crystal  symmetry  functional  result
Ti2RbF9  C2/c, #15  r2SCAN  calculated density 3.05 g/cc; E_hull (compound itself excluded from the hull) -17 meV per atom; E_coh per atom 5.13 eV/atom
TcMo2C  R-3m, #166  r2SCAN  calculated density 9.64 g/cc; E_coh per atom 6.23 eV/atom; electronic density of states at the Fermi level N(E_F) 0.692 per eV per atom
LiSCN  C2/m, #12  r2SCAN+rVV10  calculated density 1.68 g/cc; E_hull (compound itself excluded from the hull) 149 meV per atom; E_coh per atom 4.73 eV/atom
Pd2RbSe3  P-3m1, #164  optB86b-vdW  calculated density 5.57 g/cc; E_hull (compound itself excluded from the hull) 20 meV per atom
LuCdCCl  P-3m1  r2SCAN+rVV10  calculated density 7.48 g/cc; E_hull (compound itself excluded from the hull) 342 meV per atom; E_coh per atom 4.57 eV/atom
HfRu3B  Pm-3m  r2SCAN  calculated density 11.95 g/cc; E_hull (compound itself excluded from the hull) 19 meV per atom; E_coh per atom 6.81 eV/atom; electronic density of states at the Fermi level N(E_F) 0.40 per eV per atom
PdPrSb  F-43m, #216  r2SCAN  calculated density 7.93 g/cc; E_hull (compound itself excluded from the hull) -85 meV per atom
L21 AlZrPd2  -  r2SCAN+rVV10  calculated density 8.37 g/cc; E_hull (compound itself excluded from the hull) 22 meV per atom; E_coh per atom 5.48 eV/atom; electronic density of states at the Fermi level N(E_F) 0.64 per eV per atom
LiTlC4  Immm  r2SCAN+rVV10  calculated density 5.02 g/cc; E_hull (compound itself excluded from the hull) 111 meV per atom; E_coh per atom 5.77 eV/atom; electronic density of states at the Fermi level N(E_F) 0.25 per eV per atom
GaZrF7  Cmme  r2SCAN  calculated density 4.54 g/cc; E_hull (compound itself excluded from the hull) 28 meV per atom; E_coh per atom 5.14 eV/atom
SnEu2Cl6  P-62m, #189  r2SCAN  calculated density 4.75 g/cc; E_coh per atom 3.90 eV/atom
Hg3GeF6  Cmmm, #65  rev-vdW-DF2  calculated density 6.69 g/cc; E_hull (compound itself excluded from the hull) 56 meV per atom